First-principles data

Q: What does HSE06 give for the RhNi3Al4(1 1 0) surface (#123) (d_slab = 6.1 Å)?
A: The calculated bandgap is 0.0 eV.

Q: What does rev-vdW-DF2 give for the FeB-type hafnium monosilicide(0 0 1) surface (#62) (d_slab = 7.8 Å)?
A: The calculated bandgap is 0.0 eV.

Task: estimate the r2SCAN+rVV10 result for the ScZrPSe(11-20) surface (#160) (d_slab = 9.2 Å).
Answer: calculated bandgap 0.0 eV

Task: estimate the HSE06 result for the (1 0 0) surface of barium cobaltite (BaCoO3) (#63) (d_slab = 11.4 Å).
Answer: calculated bandgap 1.9 eV

Q: What does HSE12 give for the CaPb2Te3(0 1 0) surface (#71) (d_slab = 9.6 Å)?
A: The calculated bandgap is 1.8 eV.

Task: estimate the HISS result for MnPt4Zn3 (#47).
Answer: calculated bandgap 0.0 eV

Q: What does r2SCAN give for ordered In0.5Ga0.5As (#38)?
A: The calculated bandgap is 0.0 eV.
When In0.5Ga0.5As (alloy) is measured, the band gap is 0.8 eV (polycrystal, 100 K, direct, n = 5e16 to 2.5e18 cm-3, photoconductivity).

Q: What does HSE06 give for a (100) film of CaCo2P2 (about 8 Å thick (on the ordered crystal's own axes), with Mg for the outermost Ca)?
A: The calculated bandgap is 0.0 eV.

Task: estimate the HSEsol result for TlCuS (#129).
Answer: calculated bandgap 0.6 eV

Task: estimate the LDA result for Cd2TeSe (P-4m2).
Answer: calculated bandgap 0.4 eV

Q: What does rev-vdW-DF2 give for Ba2Ca2SbBiS (I4mm)?
A: The calculated bandgap is 0.5 eV.

Q: What does PBEsol+D3 give for a sheet of CdClI (P21/m) (2 layers)?
A: The calculated bandgap is 2.6 eV.

Q: What does HSE12s give for the TaAu5(10-10) surface (#189) (d_slab = 17.1 Å)?
A: The calculated bandgap is 0.0 eV.

Task: estimate the optB88-vdW result for a slab model of the (100) surface of Y2HfGa2 (around 14 Å in thickness, indices relative to the ordered structure's axes).
Answer: calculated bandgap 0.0 eV

Task: estimate the LDA result for Cd2Hg3S3Se2 (#44).
Answer: calculated bandgap 0.0 eV

Task: estimate the TM result for the BaAu2InSn(1 0 0) surface (#119) (d_slab = 6.9 Å).
Answer: calculated bandgap 0.0 eV